First-principles data

indium zinc oxide (amorphous, 1 In per 2 Zn), O atom (bonded to 4 Zn; 3.11 Å from the defect) at an O vacancy (charge +2; the missing O was bonded to 2 In and 2 Zn; nearest metals Zn at 1.7 Å, In at 2.2 Å, In at 2.3 Å, Zn at 2.9 Å and Zn at 3.2 Å) by LAK on r2SCAN geometries (remark: such values missed their lab check; a learned potential made the glass) => quadrupole coupling C_Q of ¹⁷O 2.22 MHz